cinnabar (HgS) (P3221), carriers: electrons by derived from a calculation of masses (PBEsol's bands fitted to HSE06's, with spin-orbit coupling) -> limited electron density-of-states effective mass (HSE06) 0.54 m_0